Simulation summary

formula & symmetry & case & theory & result \\
\hline
Cd$_3$Mn$_2$Te$_5$ & R$\bar{3}$m & (10$\bar{1}$0)-layered antiferromagnetic order & HSE06 & maximum local spin moment 4.460 Bohr magnetons \\
In$_2$Ga$_3$Sb$_5$ & R3m & - & r2SCAN & density of states N(E) averaged over approximately E$_F$ ± 0.2 eV 0.022 states/eV per atom \\